Computed values

cubic lithium antimonide, +5.4% shear strain between [001] and [110]
functional: GLLB-SC
remark: doubtful: differences from other cells or methods may come from unequal k-meshes, smearings or other settings
mean electron mass: 0.36 m_e

wurtzite germanium carbide, at 1.5 GPa
functional: GFN1-xTB (tight binding)
mean electron mass: 0.36 m_e

wurtzite zinc oxide, -1.5% biaxial strain in the (0001) plane
functional: GLLB-SC
mean electron mass: 0.24 m_e
lab value: unstrained ZnO (wurtzite, P63mc): electron mass 0.29 m_e (polaron mass, cyclotron resonance)

hexagonal diamond silicon
functional: WC
mean electron mass: 0.26 m_e
lab value: Si (phase not stated): electron mass 0.19 m_e (lowest value of the anisotropic mass)

Mg2GeO4 (Fd-3m)
functional: PBEsol
mean electron mass: 0.33 m_e

titanium tin sulfide (TiSnS4) (I-4, tetragonal), on the lattice of ZrSnS4
functional: PBE
remark: doubtful: it relaxed to a cell whose proportions differ from the given one's by over 8%
mean electron mass: 0.64 m_e

rhombohedral potassium niobate (R3m, rhombohedral), -1.5% biaxial strain in the (0001) plane
functional: PBE
mean electron mass: 0.66 m_e

CNaOP (R3m, rhombohedral)
functional: LDA
mean electron mass: 1.34 m_e

Al3NP2 (Cmc2_1, orthorhombic)
functional: PBEsol
remark: doubtful
mean electron mass: 0.35 m_e

frankdicksonite (barium fluoride), +1.5% uniaxial strain along [110]
functional: PBEsol
mean electron mass: 0.48 m_e

rock-salt rubidium fluoride (Fm-3m, cubic)
functional: PBEsol
mean electron mass: 0.47 m_e

copper aluminum indium oxide (Cu3Al2InO6) (C2/m, monoclinic)
functional: PBE
mean electron mass: 0.60 m_e

TiSiC2 (P-4m2), on the lattice of GeSiC2
functional: r2SCAN
remark: doubtful
mean electron mass: 0.52 m_e

Al2BInN4 (P-42m, tetragonal)
functional: PBEsol
mean electron mass: 0.27 m_e

ZnSiN2 (zinc silicon nitride) (P3m1, trigonal), -2% biaxial strain in the (0001) plane
functional: PBEsol
mean electron mass: 0.25 m_e

w-BN (P63mc), at 5 GPa
functional: PBE
mean electron mass: 0.41 m_e

LuNbO4 (lutetium niobate) (I4_1/amd, tetragonal)
functional: r2SCAN
mean electron mass: 1.02 m_e

half-Heusler GeNiTi
functional: PBE
mean electron mass: 0.92 m_e

cubic cadmium fluoride, +2.4% biaxial strain in the (001) plane, other dimensions held
functional: PBEsol
mean electron mass: 0.37 m_e
lab value: unstrained CdF2 (Fm-3m): electron mass 0.4 m_e

ordered AlP0.25As0.75 (R3m, rhombohedral)
functional: PBEsol
mean electron mass: 0.32 m_e

beryllium zinc sulfide (BeZnS2) (P-4m2, tetragonal), +0.5% uniaxial strain along [100]
functional: PW91
mean electron mass: 0.42 m_e

rock-salt CaS (Fm-3m), -0.75% biaxial strain in the (001) plane
functional: PBEsol
remark: doubtful
mean electron mass: 0.39 m_e

zinc-blende CdTe (F-43m), +2.4% biaxial strain in the (001) plane, other dimensions held
functional: PBE
mean electron mass: 0.04 m_e
lab value: unstrained CdTe (F-43m): electron mass 0.11 m_e (298 K)

3C-SiC (F-43m), +2% uniaxial strain along [110]
functional: LDA
mean electron mass: 0.29 m_e
lab value: unstrained SiC (zincblende, F-43m): electron mass 0.31 m_e

rock-salt sodium iodide
functional: PBEsol
mean electron mass: 0.26 m_e

fluorite calcium fluoride
functional: PBE
mean electron mass: 0.55 m_e

ZrSiC2 (P3m1)
functional: rSCAN
remark: doubtful
mean electron mass: 0.26 m_e

zinc-blende AlAs (F-43m)
functional: PBEsol+D3
mean electron mass: 0.30 m_e
lab value: electron mass 0.71 m_e (zinc blende, density-of-states)

B2AlP2Sb (P3m1)
functional: LDA
remark: doubtful: the gap is so narrow that the bands may be inverted
mean electron mass: 0.35 m_e

rock-salt RbI (Fm-3m)
functional: LDA
mean electron mass: 0.30 m_e
lab value: electron mass 0.72 m_e (polaron mass, cyclotron resonance)

Al3AsSb2 (P3m1, trigonal), +1.5% uniaxial strain along [0001]
functional: WC
mean electron mass: 0.09 m_e

MgZnSe2 (R-3m)
functional: PBEsol
remark: doubtful: the gap is so narrow that the bands may be inverted
mean electron mass: 0.22 m_e